First-principles data

Within MACE-MPA-0 (machine-learned potential), La2AgP2O [C2/m] (remark: without LO-TO splitting) is found to have a highest phonon wavenumber at q = 0 (without LO–TO splitting) of 429 cm-1.